Simulation summary

When a substitutional Cl impurity at the As site in GaAs (gallium arsenide) (charge +2, atom: As with 4 Ga at 2.41 to 2.48 Å, 4.1 Å from the defect) is calculated with PBEsol ΔSCF on r²SCAN geometries (remark: such values missed their lab check; one k-point can split like atoms by about 0.3 eV), the As 3d core-electron binding energy shift (ΔCEBE) relative to the pristine lattice is 0.50 eV. When the S-As pair (S_O–As_Si) in quartz (silica) (P3221, no. 154) (charge -1, atom: As with 3 O at 1.82 to 1.99 Å and 1 S at 2.28 Å, part of the defect) is calculated with PBEsol ΔSCF on r²SCAN geometries (remark: such values missed their lab check), the As 3d core-level shift with respect to As_Si in the +1 charge state is -4.89 eV. When an As atom (bonded to 1 Al at 2.41 Å, 2 Ga at 2.51 to 2.53 Å and 1 As at 2.53 Å; 1.1 Å into the GaAs from the interface) in a stack of Al2O3/As-terminated GaAs(001) is calculated with r²SCAN ΔSCF on HSE06 geometries (remark: atoms' shifts narrowly missed their lab check; one small model of the interface), the ΔEB(As 3d) referenced to the average line position inside the GaAs is 0.45 eV.